Computed values

crystal & symmetry & case & functional & remark & surface energy γ [J/m²] \\
\hline
Pt$_{4}$Cu$_{5}$Al(02$\bar{1}$) surface & P$\bar{1}$ & - & r²SCAN & - & 1.66 \\
AlTi$_{2}$V$_{2}$N$_{3}$(10$\bar{1}$3) surface & P6$_{3}$/mmc & - & r²SCAN & - & 2.17 \\
ScPdSi(100) surface & Pnma & - & r²SCAN & - & 1.73 \\
Ge$_{3}$P$_{4}$(100) surface & P$\bar{4}$3m & - & r²SCAN & - & 0.60 \\
Sr$_{4}$SnN$_{4}$($\bar{1}$13) surface & P$\bar{1}$ & - & r²SCAN & - & 0.79 \\
BiMnS$_{2}$Cl(201) surface & Pnma & - & r²SCAN & perhaps lowered by a distortion & 0.33 \\
ZnInGaSe$_{4}$(110) surface & I$\bar{4}$ & - & r²SCAN+rVV10 & may be polar & 0.71 \\
BaCaFeN2 & C2/m & (001) surface & r²SCAN & - & 0.45 \\
Sb2TeS2 & R3m & (11-20) surface & r²SCAN+rVV10 & - & 0.44 \\
TbFeB(101) surface & Pnma & - & r²SCAN & - & 1.35 \\
AgInSnSe4 & I-4 & (101) surface & r²SCAN+rVV10 & may be polar & 0.57 \\
Mn2Pt5Ge & Pbam & (041) surface & r²SCAN+rVV10 & - & 1.83 \\
BeSiSbP & Cc & (010) surface & r²SCAN & - & 0.92 \\
ordered Ba$_{0.25}$Sr$_{0.75}$ZrSe$_{3}$(10$\bar{1}$) surface & Pm & - & r²SCAN & may be polar & 0.61 \\
Sr$_{2}$OsTaO$_{6}$(11$\bar{1}$) surface & C2/m & - & r²SCAN & - & 1.34 \\
Pb$_{2}$ZrS$_{4}$(100) surface & Pbam & - & r²SCAN & perhaps lowered by a distortion & 0.24 \\
Sr$_{9}$Sn$_{3}$O$_{2}$(01$\bar{1}$2) surface & P$\bar{3}$m1 & - & r²SCAN & - & 0.56 \\
MnV2O5 & Cmcm & (100) surface & r²SCAN & - & 1.01 \\
W$_{5}$N$_{6}$(30$\bar{3}$4) surface & P6$_{3}$/mcm & - & r²SCAN & - & 2.18 \\
Ga$_{2}$SnTe(112) surface & I$\bar{4}$2d & - & r²SCAN & - & 0.59 \\
Zn2Ge2AsP3 & C2 & (201) surface & r²SCAN & - & 0.89 \\
Ba6Bi3O & Cmc21 & (221) surface & r²SCAN+rVV10 & - & 0.42 \\
Zn$_{2}$NCl(110) surface & Pna2$_{1}$ & - & r²SCAN & - & 0.71 \\
Mg2Pt2Ga & C2/c & (001) surface & r²SCAN & - & 1.29 \\